electron-impact polar dissociation of Au(N2) gas to Au⁻ + N2⁺ by PBE0-D3(BJ)//ωB97X-D3(BJ) (remark: not checked against measurements) => thermochemical onset at 0 K 13.71 eV
the gas-phase ion-pair formation e⁻ + B(NH2)2 → B(NH2)⁺ + NH2⁻ + e⁻ by CCSD(T)//ωB97X-D3(BJ) (remark: not checked against measurements) => thermochemical onset at 0 K 12.14 eV
SiF2Br⁻ formation by electron attachment to gas-phase SiF2Br2 with loss of a neutral bromine atom by B2GP-PLYP-D3(BJ)//ωB97X-D3(BJ) (remark: not checked against measurements) => thermochemical onset at 0 K 1.35 eV
the gas-phase dissociative ionization e⁻ + SnH2(PH3) → SnH2⁺ (as loosely held pieces) + PH3 + 2 e⁻ by CCSD(T)//ωB97X-D3(BJ) (remark: not checked against measurements) => thermochemical onset at 0 K 8.32 eV
ionizing electron–CF3CHFCHF2 collision producing CF3CHF + CHF2⁺ + 2e in the gas phase, parent molecule: 1,1,1,2,3,3-hexafluoropropane by PBE0-D3(BJ)//ωB97X-D3(BJ) => thermochemical onset at 0 K 12.46 eV
O⁻ + LaCl⁺ ion-pair channel of gas-phase LaOCl under electron impact by PBE0-D3(BJ)//ωB97X-D3(BJ) (remark: not checked against measurements) => thermochemical onset at 0 K 11.77 eV
electron ionization of gaseous RuO with loss of a neutral oxygen atom to leave Ru⁺ + 2e⁻ by ωB97M-V//ωB97X-D3(BJ) (remark: not checked against measurements; unsure, as CCSD(T) disagrees; includes a large, rough spin-orbit shift; an atom's spin-orbit lowering may be too small) => thermochemical onset at 0 K 11.54 eV
gas-phase dissociative electron attachment e⁻ + PH(NHMe)2 → P(NHMe)2⁻ + H by B2GP-PLYP-D3(BJ)//ωB97X-D3(BJ) (remark: not checked against measurements) => thermochemical onset at 0 K 2.75 eV
the gas-phase dissociative electron attachment e⁻ + Ni(dmamp) → Ni + dmamp⁻, dmamp: 1-dimethylamino-2-methyl-2-propoxo by B2GP-PLYP-D3(BJ)//ωB97X-D3(BJ) (remark: not checked against measurements; the double hybrid and the other functionals disagree; spin-contaminated; an electronic state is unsure) => thermochemical onset at 0 K 0.76 eV
the gas-phase dissociative electron attachment e⁻ + BBr2I → BBr2⁻ + I by r2SCAN-D4//ωB97X-D3(BJ) (remark: not checked against measurements) => thermochemical onset at 0 K 1.87 eV
gas-phase dissociative electron attachment e⁻ + HfEtCl → HfEt⁻ + Cl by ωB97M-V//ωB97X-D3(BJ) (remark: not checked against measurements; the spin-orbit correction may lower a closed shell slightly too much) => thermochemical onset at 0 K 5.31 eV
gas-phase dissociative ionization e⁻ + SH(OMe) → S(OMe) + H⁺ + 2 e⁻ by PBE0-D3(BJ)//ωB97X-D3(BJ) (remark: not checked against measurements) => thermochemical onset at 0 K 16.78 eV
gas-phase ion-pair formation e⁻ + HfCl3(OtBu) → HfCl2(OtBu)⁺ + Cl⁻ + e⁻ by B2GP-PLYP-D3(BJ)//ωB97X-D3(BJ) (remark: not checked against measurements) => thermochemical onset at 0 K 8.71 eV
electron-impact ion-pair formation from gas-phase (CF3CO)2O giving rearranged CF3C(O)OC(O)CF2⁺ and F⁻, parent molecule: trifluoroacetic anhydride by ωB97M-V//ωB97X-D3(BJ) (remark: not checked against measurements) => thermochemical onset at 0 K 9.58 eV
gas-phase ion-pair formation e⁻ + nPrNH2 → NH2CH2CH2⁺ (rearranged) + CH3⁻ + e⁻, parent molecule: propylamine by CCSD(T)//ωB97X-D3(BJ) (remark: not checked against measurements) => thermochemical onset at 0 K 8.98 eV
the gas-phase dissociative ionization e⁻ + SbOCl3 → SbOCl2⁺ (rearranged) + Cl + 2 e⁻ by PBE0-D3(BJ)//ωB97X-D3(BJ) (remark: not checked against measurements) => thermochemical onset at 0 K 11.91 eV
gas-phase ion-pair formation e⁻ + CHF2CF2CH2F → CH2FCF2⁻ (as loosely held pieces) + CHF2⁺ + e⁻, parent molecule: 1,1,2,2,3-pentafluoropropane by ωB97M-V//ωB97X-D3(BJ) (remark: not checked against measurements) => thermochemical onset at 0 K 10.37 eV
gas-phase ion-pair formation e⁻ + PdMe → Pd⁺ + CH3⁻ + e⁻ by PBE0-D3(BJ)//ωB97X-D3(BJ) (remark: not checked against measurements) => thermochemical onset at 0 K 10.26 eV
gas-phase dissociative ionization e⁻ + InBr3(thf) → InBr3⁺ + THF + 2 e⁻, thf: tetrahydrofuran by r2SCAN-D4//ωB97X-D3(BJ) (remark: not checked against measurements) => thermochemical onset at 0 K 11.09 eV
gas-phase dissociative electron attachment e⁻ + WOF4(OMe2) → WOF3(OMe2) + F⁻ by ωB97M-V//ωB97X-D3(BJ) (remark: not checked against measurements) => thermochemical onset at 0 K 1.72 eV
gas-phase dissociative ionization e⁻ + SiMe3(O2CH) → SiMe3 + O2CH⁺ (rearranged) + 2 e⁻ by r2SCAN-D4//ωB97X-D3(BJ) (remark: not checked against measurements) => thermochemical onset at 0 K 12.75 eV
GaBr⁻ formation by electron attachment to gas-phase GaHBr with loss of a neutral hydrogen atom by B2GP-PLYP-D3(BJ)//ωB97X-D3(BJ) (remark: not checked against measurements) => thermochemical onset at 0 K 0.65 eV
gas-phase ion-pair formation e⁻ + Rh(MeCp)(CO)2 → Rh(MeCp)(CO)⁻ + CO⁺ + e⁻ by PBE0-D3(BJ)//ωB97X-D3(BJ) (remark: not checked against measurements) => thermochemical onset at 0 K 14.96 eV
gas-phase dissociative electron attachment e⁻ + B(tBu)Cl2 → B(tBu)Cl + Cl⁻ by CCSD(T)//ωB97X-D3(BJ) (remark: not checked against measurements) => thermochemical onset at 0 K 1.67 eV
dissociative electron capture by gaseous NbOCl to give NbCl + O⁻ by ωB97M-V//ωB97X-D3(BJ) (remark: not checked against measurements) => thermochemical onset at 0 K 5.94 eV
OsO2Cl⁻ formation by electron attachment to gas-phase OsO2Cl2 with loss of a neutral chlorine atom by PBE0-D3(BJ)//ωB97X-D3(BJ) (remark: not checked against measurements) => thermochemical onset at 0 K -0.16 eV
gas-phase dissociative ionization e⁻ + Ir(Me-amd)2 → Ir(Me-amd) + Me-amd⁺ (rearranged) + 2 e⁻, Me-amd: N,N'-dimethylacetamidinato by ωB97M-V//ωB97X-D3(BJ) (remark: not checked against measurements) => thermochemical onset at 0 K 13.19 eV
the gas-phase dissociative electron attachment e⁻ + Ga(EtCp)Me2 → GaMe2⁻ + EtCp by B2GP-PLYP-D3(BJ)//ωB97X-D3(BJ) (remark: not checked against measurements) => thermochemical onset at 0 K 2.11 eV
dissociative ionization of gaseous CF2ClCF2Cl into CF2ClCFCl + F⁺ + 2 e⁻ by electron impact, parent molecule: 1,2-dichlorotetrafluoroethane by B2GP-PLYP-D3(BJ)//ωB97X-D3(BJ) (remark: this method's mean absolute error is over its lab check's limit) => thermochemical onset at 0 K 22.18 eV
dissociative electron capture by gaseous CH2SiH3 to give SiH3CH + H⁻, parent molecule: silylmethyl radical by CCSD(T)//ωB97X-D3(BJ) (remark: not checked against measurements) => thermochemical onset at 0 K 3.67 eV
the gas-phase ion-pair formation e⁻ + SnH2 → SnH⁺ + H⁻ + e⁻ by PBE0-D3(BJ)//ωB97X-D3(BJ) (remark: not checked against measurements) => thermochemical onset at 0 K 9.26 eV
gas-phase ion-pair formation e⁻ + GeMe3(SiH3) → GeMe3⁺ + SiH3⁻ + e⁻ by PBE0-D3(BJ)//ωB97X-D3(BJ) (remark: not checked against measurements) => thermochemical onset at 0 K 8.03 eV